First-principles data

| Compound | Symmetry | Method | Remark | Highest phonon wavenumber at q = 0 (without LO–TO splitting) [cm^-1] |
|---|---|---|---|---|
| Sr₂ZnNAs | P2₁/m, #11 | DFT (r2SCAN) | without LO-TO splitting | 601 |
| InGa₂Al₃Sb₆ | P3m1, #156 | DFT (r2SCAN) | without LO-TO splitting | 328 |